Computed values

We ran vdW-DF-cx on monoclinic ordered CdSe₀.₂₅S₀.₇₅ (Cm) (remark: doubtful: it includes the strain energy of another functional's geometry) and found that its E_mix (ref. CdSe and CdS, both P63mc) is 4.828 meV/atom.